Computed values

| Formula | Case | Theory | Remark | Result |
|---|---|---|---|---|
| Ga-Zn-O in the amorphous phase (Ga:Zn at. ratio 5:1) | Ga atom (bonded to 4 O; 3.90 Å from the defect) at an O vacancy (charge 0; the missing O was bonded to 3 Ga; nearest metals Ga at 1.3 Å, Ga at 1.4 Å, Ga at 3.0 Å, Ga at 3.2 Å and Ga at 3.5 Å) | DFT (r2SCAN) | such values missed their lab check; a learned potential made the glass; includes a lasting rearrangement of the glass | ⁷¹Ga QCC (C_Q) -11.8 MHz; quadrupolar asymmetry parameter ηQ 0.74 |
| Ga-Zn-O in the amorphous phase (Ga:Zn at. ratio 2:1) | Ga atom (bonded to 4 O; 3.49 Å from the defect) at an O vacancy (charge +2; the missing O was bonded to 2 Ga and 1 Zn; nearest metals Zn at 2.2 Å, Ga at 2.7 Å, Ga at 3.3 Å, Ga at 3.5 Å and Zn at 3.5 Å) | DFT (r2SCAN) | such values missed their lab check; a learned potential made the glass; the sign means little, as η is near 1 | ⁷¹Ga QCC (C_Q) 14.7 MHz; quadrupolar asymmetry parameter ηQ 0.92 |
| In-Ga-O in the amorphous phase (In:Ga at. ratio 1:2) | Ga atom (bonded to 4 O; 3.48 Å from the defect) at an O vacancy (charge +2; the missing O was bonded to 3 Ga; nearest metals Ga at 1.8 Å, Ga at 2.1 Å, Ga at 2.8 Å, In at 3.1 Å and Ga at 3.5 Å) | DFT (r2SCAN) | such values missed their lab check; a learned potential made the glass | ⁷¹Ga QCC (C_Q) 19.9 MHz; quadrupolar asymmetry parameter ηQ 0.57 |
| amorphous phase of In-Ga-Zn-O with 2:3:1 cation stoichiometry | Ga atom (neighbours O at 1.84, 1.84 and 1.86 Å; H at 1.67 Å; nearest metal Ga at 3.01 Å; 1.67 Å from the defect) at interstitial H (charge -1; as H on metal; nearest metals Ga at 1.7 Å, Zn at 1.7 Å, Ga at 2.5 Å, In at 3.5 Å and In at 3.6 Å) | HSE06 on r2SCAN geometries | such values missed their lab check; a learned potential made the glass; usually not the lowest form at this charge; includes a lasting rearrangement of the glass | ⁷¹Ga QCC (C_Q) -22.5 MHz; quadrupolar asymmetry parameter ηQ 0.70 |
| In-Ga-O in the amorphous phase (In:Ga at. ratio 1:5) | Ga atom (bonded to 5 O at 1.90 to 1.98 Å), defect-free, quenched sample 6 | DFT (r2SCAN) | such values missed their lab check; a learned potential made the glass | ⁷¹Ga QCC (C_Q) 13.0 MHz; quadrupolar asymmetry parameter ηQ 0.53 |
| am-Ga₂O₃ | Ga atom (with a share of the trapped electrons; neighbours O at 1.90, 1.96 and 1.97 Å; nearest metal Ga at 2.73 Å; 1.25 Å from the defect) at an O vacancy (charge 0; the missing O was bonded to 4 Ga; nearest metals Ga at 1.2 Å, Ga at 1.7 Å, Ga at 2.2 Å, Ga at 2.5 Å and Ga at 3.5 Å) | HSE06 on r2SCAN geometries | such values missed their lab check; a learned potential made the glass | ⁷¹Ga QCC (C_Q) -17.7 MHz; quadrupolar asymmetry parameter ηQ 0.70 |
| amorphous phase of In-Ga-Zn-O with 1:4:1 cation stoichiometry | Ga atom (bonded to 4 O; to 5 O without the defect; 2.78 Å from the defect) at interstitial H (charge -1; as a hydroxyl; nearest metals Ga at 2.4 Å, Ga at 2.4 Å, Ga at 2.5 Å, In at 2.6 Å and Ga at 2.8 Å) | HSE06 on r2SCAN geometries | such values missed their lab check; a learned potential made the glass; metals trap two of the electrons, and in HSE06 such forms are almost never as stable as charge +1; includes a lasting rearrangement of the glass | ⁷¹Ga QCC (C_Q) -23.1 MHz |
| Ga-Zn-O in the amorphous phase (Ga:Zn at. ratio 1:1) | Ga atom (bonded to 4 O; 3.94 Å from the defect) at an O vacancy holding one H (charge +1; as H on metal; the missing O was bonded to 1 Ga and 3 Zn; nearest metals Zn at 1.9 Å, Zn at 1.9 Å, Ga at 2.0 Å, Zn at 2.4 Å and Zn at 3.7 Å) | LAK on r2SCAN geometries | such values missed their lab check; a learned potential made the glass | ⁷¹Ga QCC (C_Q) -17.1 MHz |